Within r2SCAN, Cs3BiS4 [Pnma] is found to have a density of 3.99 g cm⁻³, an E_hull (compound itself excluded from the hull) of 70 meV per atom and an E_coh per atom of 2.98 eV atom⁻¹. Within r2SCAN, CeBN2 [R-3c] is found to have a density of 5.91 g cm⁻³, an E_hull (compound itself excluded from the hull) of 15 meV per atom and an E_coh per atom of 6.47 eV atom⁻¹. Within r²SCAN+rVV10, orthorhombic ordered Ga2Al2Ge0.25Si0.75Sb2Te [P222, no. 16] is found to have a density of 4.58 g cm⁻³, an E_hull (compound itself excluded from the hull) of 25 meV per atom and an E_coh per atom of 3.49 eV atom⁻¹. Within r2SCAN, tetragonal Rh8Co3Ge4 [P4/mmm, no. 123] is found to have a density of 10.49 g cm⁻³, an E_hull (compound itself excluded from the hull) of 25 meV per atom, an E_coh per atom of 5.23 eV atom⁻¹ and a density of states at the Fermi energy of 0.16 per eV per atom. Within r2SCAN, orthorhombic Ti3HfN [Pmn21, no. 31] is found to have a density of 7.18 g cm⁻³, an E_hull (compound itself excluded from the hull) of 53 meV per atom, an E_coh per atom of 5.88 eV atom⁻¹ and a density of states at the Fermi energy of 0.59 per eV per atom. Ba4CaZnSe2O12 [R-3m] was studied in r2SCAN, where its density equals 6.30 g cm⁻³, its E_hull (compound itself excluded from the hull) equals 52 meV per atom and its E_coh per atom equals 4.69 eV atom⁻¹. hexagonal AuMo4N2 [P63/mmc, no. 194] was studied in r2SCAN, where its density equals 11.36 g cm⁻³, its E_coh per atom equals 5.30 eV atom⁻¹ and its density of states at the Fermi energy equals 0.624 per eV per atom. rhombohedral Ir6Ba3CsO19 [R3, no. 146] was studied in r2SCAN, where its density equals 7.80 g cm⁻³, its E_hull (compound itself excluded from the hull) equals 29 meV per atom, its E_coh per atom equals 4.99 eV atom⁻¹ and its density of states at the Fermi energy equals 0.23 per eV per atom. Within r2SCAN, As2O5 [C2/c] is found to have a density of 4.75 g cm⁻³, an E_hull (compound itself excluded from the hull) of 31 meV per atom and an E_coh per atom of 4.03 eV atom⁻¹. Experiment gives As2O5 (P212121) a cohesive energy of 4.0329 eV per atom (0 K). Experiment gives As2O5 (amorphous) a density of 4.32 g/cm³ (298 K). Within r²SCAN+rVV10, monoclinic IrSnTe [P21/c, no. 14] is found to have a density of 10.80 g cm⁻³, an E_hull (compound itself excluded from the hull) of 12 meV per atom and an E_coh per atom of 4.87 eV atom⁻¹. monoclinic ordered Sn0.5Ge0.5F4 [C2/m, no. 12] was studied in r²SCAN+rVV10, where its density equals 4.58 g cm⁻³, its E_hull (compound itself excluded from the hull) equals 12 meV per atom and its E_coh per atom equals 4.08 eV atom⁻¹. MnFeVSb2(PO4)6 [R3] was studied in r²SCAN+U, where its density equals 3.67 g cm⁻³ and its E_hull (compound itself excluded from the hull) equals -1 meV per atom.